Computed values

According to vdW-DF-cx, TiNb3S8 [#10] has a ρ of 4.35 g/cm3, a decomposition energy (negative if stable) of 36 meV atom⁻¹ and a total density of states (TDOS) at E_F of 0.37 per eV per atom.
According to GGA-PBEsol, CrTaN2 [#194] has an elastic shear modulus of 220 GPa and a Young's modulus (Y) of 535 GPa.
At the r²SCAN level, the (110) surface of Ba2LaAgTi4O12 [I4/mmm] shows a surface energy per unit area of 1.2 J m-2.
According to r²SCAN, CaGaC3 [P6/mmm] has an atomic volume of 14 Å³/atom.
According to r2SCAN+rVV10, LiTaI6 [#148] has an atomic volume of 35 Å³/atom.
At the r²SCAN level, AuInSiTe4 [C2] shows a net spin moment of 0.0 μ_B/atom.
According to a model fitted to full electron-phonon transport (PBEsol, on bands fitted to HSE06's, with spin-orbit coupling), cubic Th3P4-type titanium(IV) nitride (carriers: holes) has a maximum p-type power factor of 13 μW/(cm K²).
At the r²SCAN level, NaScSi [#129] shows a ρ of 2.05 g/cm3 and a cohesive energy (E_coh) of 3.57 eV/atom.
At the r2SCAN+U+rVV10 level, MgTiCl6 [P-31m] shows an elastic shear modulus of 8 GPa and a Young's modulus (Y) of 19 GPa.
At the r2SCAN+rVV10 level, AgTaI6 [#148] shows a bulk modulus B_0 of 24 GPa.
According to r2SCAN+rVV10, a (20-1)-oriented surface of BaV2O6 (barium metavanadate) [#12] has a surface energy per unit area of 0.5 J m-2.
According to r²SCAN, La3Cu2O6 [#139] has a ρ of 6.86 g/cm3, a decomposition energy (negative if stable) of 24 meV atom⁻¹, a cohesive energy (E_coh) of 6.05 eV/atom and a total density of states (TDOS) at E_F of 0.10 per eV per atom.
According to r²SCAN, Mg3HgSe4 [#215] has a net spin moment of 0.0 μ_B/atom.
According to r²SCAN, Li2Ca6Sc4O11 [R-3m] (remark: the magnetic order is undecided) has a max. atomic moment of 0.10 Bohr magnetons, a magnetic polarization J of 0.04 T and an absolute value of the spin polarization at E_F of 3 %.
According to r²SCAN, BaBi8O [P-3m1] has a net spin moment of 0.0 μ_B/atom.
At the r²SCAN level, the (0001) surface of BaSb2O6 [P-31m] shows a VBM depth below vacuum of 4.6 eV.